Calculated properties

Mn3CoFe6Ni6 [I4mm] was studied in MACE-MPA-0 (machine-learned potential), where its average volume per atom equals 11.6 Å³/atom.
Within DFT (LDA), the (010) surface of IrAsTe [P2_1/c, no. 14] (12.3 Å film) (remark: doubtful: it includes the strain energy of another functional's geometry) is found to have a surface energy of 1.58 J/m2.
Within DFT-PBEsol, a neutral Sr-site vacancy (VSr) (site 1 of 2) in Sr3TiCr2O9 [P3m1, no. 156] (45-atom cell) is found to have a density of electronic states g(E) within roughly 0.4 eV on either side of the Fermi level of 0.394 states/eV per atom, a M_tot per cell of 0.003 μB and a largest atomic spin magnetic moment of 1.037 μB.
Within BEEF-vdW, an I dopant on a Se site (ISe) (next to 4 Hg) in Hg3Zn5S5Se3 [P3m1, no. 156] (1 in 9) (remark: doubtful: the moment doesn't fit the electron count, so bands are partly filled on this k-mesh) is found to have a M_tot per cell of 0.552 μB and a largest atomic spin magnetic moment of 0.029 μB.
Within DFT-r2SCAN, Ni5Cu4 [I4/mmm] (remark: doubtful) is found to have a largest atomic spin magnetic moment of 0.556 μB.
Neutral interstitial H (H_i) in La5Ga2Sn [I4/mcm, no. 140] (32-atom cell) was studied in DFT-PBEsol, where its density of electronic states g(E) within roughly 0.4 eV on either side of the Fermi level equals 1.121 states/eV per atom.
Within DFT-HSE06, a neutral Ru-site vacancy (VRu) (site 2 of 2) in Mo2RuTe4 [P1, no. 1] (28-atom cell) is found to have a computed energy of the lowest unoccupied state relative to the highest occupied state of 0.067 eV.
Within MACE-MPA-0 (machine-learned potential), a neutral Al-site vacancy (VAl) in MgPt2Al [P4/mmm, no. 123] (32-atom cell, from the pure elements) is found to have a defect formation energy of 2.07 eV.